## Bi2Th3As (C2/m)
r2SCAN+rVV10 results
D_calc: 10.49 g/cm^3
decomposition energy (negative if stable): 15 meV atom⁻¹
atomisation energy per atom: 5.57 eV atom⁻¹
electronic DOS g(EF): 0.45 per eV per atom

## Cd5TeS4 (I-4), (310) surface plane
r2SCAN+rVV10 results
surface energy γ: 0.65 J/m2

## Ga4SiO8 (C2/m), (10-1) surface
r2SCAN meta-GGA results
surface energy γ: 1.15 J/m2

## MoV6 (R-3)
DFT (PBEsol) results
intrinsic (phonon-limited) resistivity along the easy transport direction at 300 K: 25.66 μΩ-cm
ratio of the resistivity along the least conductive direction to that along the most conductive: 1.06
Ziman resistivity ρe-ph at T = 77 K: 3.02 μΩ-cm
phonon-limited (1/ρ)(dρ/dT) at T = 300 K: 0.380 % per K
Drude scattering time τ at 300 K: 5.0 fs
PBEsol plasma energy: 6.11 eV

## Cu2SiSe3 (Cc)
r2SCANh results
ε_inf: 8.55
lowest optical phonon frequency at Γ: 53 cm⁻¹
wavenumber of the highest vibrational mode at the Brillouin zone center with TO–LO splitting: 462 cm⁻¹

## chalcopyrite cadmium tin phosphide
r2SCAN meta-GGA results
shear modulus G: 32 GPa
modulus of elasticity: 81 GPa

## magnesium gallate (P4122), temperature: 300, grain: 50
Boltzmann equation in PET-MAD, on a structure that the potential relaxed and DFT didn't results
average lattice thermal conductivity at 300 K for a grain size of 50 nm (BTE, machine-learning potential): 7.31 W/mK

## Hf4O (Cmce), (021) surface plane
r2SCAN meta-GGA results
surface energy γ: 2.15 J/m2

## Bi2CaTe4 (R-3m)
r2SCAN meta-GGA results
bulk modulus: 22 GPa

## MoCaO3 (Pnma)
r2SCAN+U results
maximum local moment m_max: 1.02 μB
volume magnetization μ0M: 0.00 T
energetic preference for ferromagnetism over the lowest-lying alternative ordering: -62 meV per magnetic atom

## W2BaO6 (C2/m)
r2SCAN+U results
MFP above which phonons contribute half of κL at 300 K from the Boltzmann transport equation with r²SCAN+U: 12.7 nm
four-phonon contribution to the total scattering rate of heat-carrying phonons at 300 K (BTE, r2SCAN+U): 7.7 %

## PdNaF3 (Pnma)
r2SCAN meta-GGA results
D_calc: 4.72 g/cm^3
decomposition energy (negative if stable): 4 meV atom⁻¹
atomisation energy per atom: 3.62 eV atom⁻¹